DFT results

Crystal; Symmetry; System; Functional; Remark; Result
zinc telluride; -; nitrogen-for-tellurium substitution (N_Te), charge -1, no free-carrier scattering, 1e20 defects/cm³; r²SCAN + T-matrix and Boltzmann transport; "this method missed its lab check on dopants that give free carriers; the defect's scattering is probably a little low"; "average phonon-defect scattering rate at 0.5 THz due to force-constant changes only 0.059 ns⁻¹; average phonon-defect scattering rate at 1 THz due to force-constant changes only 2.3 ns⁻¹; average phonon-defect scattering rate at 1.5 THz due to force-constant changes only 27 ns⁻¹; average phonon-defect scattering rate at 2 THz due to force-constant changes only 90 ns⁻¹"
zinc oxide; -; iron in an interstitial position (Fe_i), charge +2, 4 unpaired electrons, no free-carrier scattering, 1e20 defects/cm³; HSE06 (partly with r²SCAN force constants) + T-matrix and Boltzmann transport; "the same calculation in r2SCAN missed its lab check on dopants that give free carriers; the defect's scattering is probably a little low; leaves out scattering by the defect's spin or reorientation"; "average phonon-defect scattering rate at 1.5 THz due to force-constant changes only 17 ns⁻¹; average phonon-defect scattering rate at 2 THz due to force-constant changes only 71 ns⁻¹; average phonon-defect scattering rate at 3 THz due to force-constant changes only 100 ns⁻¹; average phonon-defect scattering rate at 4 THz due to force-constant changes only 100 ns⁻¹"
indium gallium zinc oxide; R3m, #160; phosphorus-for-gallium substitution (P_Ga), ordered model, charge +2, no free-carrier scattering, 1e20 defects/cm³; PBEsol (partly with r²SCAN force constants) + T-matrix and Boltzmann transport; "the same calculation in r2SCAN missed its lab check on dopants that give free carriers; the defect's scattering is probably a little low; the real, disordered material conducts heat much less well"; average phonon-defect scattering rate at 0.5 THz due to force-constant changes only 0.016 ns⁻¹
3C-silicon carbide; -; fluorine-for-carbon substitution (F_C), charge +2, 1 unpaired electron, no free-carrier scattering, 1e20 defects/cm³; HSE06 (partly with r²SCAN force constants) + T-matrix and Boltzmann transport; "the same calculation in r2SCAN missed its lab check on dopants that give free carriers; the defect's scattering is probably a little low; leaves out scattering by the defect's spin or reorientation; from a small supercell, whose images affect the defect strongly; rough, as an atom is too loosely held to be harmonic"; "average phonon-defect scattering rate at 2 THz due to force-constant changes only 3.4 ns⁻¹; average phonon-defect scattering rate at 3 THz due to force-constant changes only 130 ns⁻¹; average phonon-defect scattering rate at 4 THz due to force-constant changes only 190 ns⁻¹; average phonon-defect scattering rate at 6 THz due to force-constant changes only 58 ns⁻¹; average phonon-defect scattering rate at 8 THz due to force-constant changes only 160 ns⁻¹; average phonon-defect scattering rate at 12 THz due to force-constant changes only 82 ns⁻¹"